How well do first-principles methods describe K3NaFe2O8 (P-3m1)?

Lattice constant a: experiment: 5.827 Å (glaserite type, powder X-ray diffraction) | calculated: r2SCAN meta-GGA 5.771 Å
Lattice constant c: experiment: 7.542 Å (glaserite type, powder X-ray diffraction) | calculated: r2SCAN meta-GGA 7.482 Å